* CoMnP in Pnma, substitutional B on the P site, 25% B doping: r2SCAN average DOS within approximately ±0.4 eV of the Fermi level 0.401 states/eV per atom, DOS spin polarization near E<sub>F</sub> -33.92 %, total spin magnetic moment of the cell 14.08 μB, largest atomic spin magnetic moment 3.289 μB
* Al<sub>6</sub>P<sub>2</sub>As<sub>3</sub>Sb in Cm: HSE06@PBE calculated E<sub>gap</sub> 2.09 eV
* ordered MgS<sub>0.25</sub>Se<sub>0.75</sub> in Pm, neutral Mg vacancy (site 4 of 4), 32-atom host supercell: PBEsol total spin magnetic moment of the cell 2 μB, largest atomic spin magnetic moment 0.313 μB
* h-Al<sub>2</sub>Ti: r2SCAN+SOC average DOS within approximately ±0.4 eV of the Fermi level 0.439 states/eV per atom